DFT results

formula & symmetry & case & method & remark & net magnetic moment μ [μB per atom] \\
\hline
TaNbVWTe$_{8}$ & Cm & biaxially strained by +3% in the (100) plane & HSE & doubtful & 0.23 \\
VO$_{2}$(R) & - & - & HLE17 & - & 0.33 \\
K$_{2}$LiNiF$_{6}$ & Fm-3m & - & r²SCAN & - & 0.00 \\
Zr$_{2}$TiVS$_{8}$ & P-3m1 & - & LDA & - & 0.08 \\
O & P42/mnm & - & vdW-DF-cx & - & 1.00 \\
NbRu$_{2}$Al$_{6}$ & Fmmm & - & GGA-PBEsol & - & 0.07 \\
TiW$_{3}$Co$_{8}$ & P3m1 & - & r²SCAN & - & 1.06 \\
CoPt$_{5}$ & C2/m & pressure: 16 GPa & r²SCAN+rVV10 & - & 0.62 \\